| Compound | System | Theory | Remark | Result |
|---|---|---|---|---|
| lattice diffusion of Si in Rh | - | GGA-PBEsol | the same calculation in r2SCAN missed its lab check | E(substitutional Si) − E(most stable Si state there) 0.00 eV; energy of the Si–vacancy complex on Rh sites above the most stable Si configuration there 1.93 eV |
| OH-terminated amorphous InGaZnO4 (6.9 OH nm⁻²) | F atom (in F4HMoO; bonded to Mo; accepting an H bond from O; one of 4 alike) of the adsorbed product of the step O-MoF5* + H2O → O-MoF4(OH)* + HF (earlier: MoF6 binds at O-H and loses F as HF), coverage 0.86 per nm² | HSE06 ΔSCF on r2SCAN+rVV10 geometries | not checked against measurements; one small patch, and a learned potential made the glass; the surface is metastable, as it has a lower form; the product may have lower forms | F 1s core-electron binding energy shift (ΔCEBE) relative to F bound to Mo in an isolated MoF6 molecule -3.65 eV |
| reactant-side complex (gas-phase addition, MoO2Cl2 + HCOOH → MoO(HCOO)(OH)Cl2) | singlet | r2SCAN-D4//ωB97X-D3(BJ) | not checked against measurements | ΔH_298 with respect to the isolated reactants -49.3 kJ mol⁻¹ |
| H-decorated P_Si near the (001) Si–Si4O5N2 interface | 1.0 Å into the Si from interface 1 | HISS | one site in one model; not checked against measurements | energy of the passivation reaction with respect to free H2 molecules, for a Fermi level at the center of the Si bandgap (negative values exothermic) -0.08 eV |
| (0001) surface of GaN with an F : top-Ga ratio of 3 : 4, loaded with 7.6 HF/nm² | 1.05 nm² cell | r2SCAN+rVV10 | a rebuilt layer, which a real surface needn't reach; the polar slab has an unscreened field | HOMO level of the slab's upper half relative to vacuum -7.89 eV; conduction band minimum of the slab's upper half relative to vacuum -4.56 eV |
| Σ11 (332)[1-10] symmetric tilt grain boundary in rock-salt HfN | - | PBEsol with spin–orbit coupling + Landauer transport | the same calculation in r2SCAN missed its lab check on pure metals' clean boundaries; may depend on the cell's size | AR 1.73 fΩ m²; mean electron reflection probability 66.8 %; Landauer conductance per unit area 0.3860 ×10¹⁵ S/m² |
| single F-for-O substitution in an amorphous oxide with cation composition In:Ga:Zn = 1:1:2 | at an O site originally bonded to Zn at 1.94 Å, Zn at 2.00 Å, In at 2.12 Å, Ga at 2.14 Å | DD-PBE0 | a learned potential made the glass; not checked against measurements; one site in one model; includes a lasting rearrangement of the glass | Fermi level, counted upwards from the conduction band minimum, at which the ion takes two electrons and parts into a neutral O vacancy and a distant ion (charge +1) -0.13 eV |
| V_Si plus added H close to the interface between Si3N4 and Si(001) | 1.2 Å into the Si from interface 1 | HSE06 | one site in one model; includes a wider rearrangement of the stack; the carrier is trapped on other atoms nearby; not checked against measurements | Eb (relative to H_i at 8.5 Å depth in Si, EF = EV + Eg/2 of Si, positive if bound) 3.06 eV; Eb (relative to H_i at 8.5 Å depth in Si, EF = EC of Si, positive if bound) 2.98 eV |
| germanium (100)-(2×1) with a single fluorine on each dimer atom | etch step (*Ge)2(*GeF)GeF + Cl(g) → (*Ge)2GeClF + *GeF• (Cl• breaking the Ge-Ge dimer bond), 1.28 nm² cell | HSE06-D3(BJ)//r2SCAN+rVV10 | not checked against measurements; without the halogen atom's spin-orbit coupling | reaction energy from the separated reactants to the product -2.40 eV |
| TiN/o-ZrO2/TiN stack in short circuit ((001)-oriented Pca2_1 film, Ti-terminated (111) electrodes) | 8 cation planes thick, rock-salt TiN strained to fit the film, abrupt single-domain model, polarization counted from cubic fluorite, with 1/2 O removed and 1/2 F added for each outermost cation at its top interface, polarized away from the top interface | r2SCAN+rVV10 | not checked against measurements; includes any change in the interface's reconstruction | energy change from the stoichiometric interface (relative to O2 and F2 at 0 K, uncorrected) 0.91 eV per O replaced |
| Ge-site-doped SiGe (F-43m) with 7.3×10²⁰ V atoms per cm³ (3.12% of that sublattice) | ordered alloy, periodic array of neutral dopants, at the undoped r2SCAN lattice, no spin-orbit coupling | HSE06 on r2SCAN geometries | not checked against measurements | Fermi level position below the valence band maximum of the undoped host at the same hole concentration with a jellium background 0.295 eV |
| the aqueous cleavage of the Hf-N bond of HfF3-NHHf(OH)3 (a cluster model of the oxidised surface of a nitride of Hf) by HF2⁻ | 3 further explicit waters, etchant at 1 mol/L, a path on which the metal first binds the new group | LC-ωPBE-D3(BJ)/SMD//B3LYP-D4 | this method missed its lab check; the metal has fewer neighbors than in many solids, so may react far more easily than its film; the metal may hold too few waters; ωB97M-V's barriers on metals are below measured ones; forms with a further bridge, which can be much lower, were left out | largest free energy barrier at 25 °C measured from the reactants or any preceding minimum 72.3 kJ mol⁻¹; log10 of the pseudo-first-order Eyring rate constant per bond in s⁻¹ at 25 °C and 1 mol/L etchant 0.1 |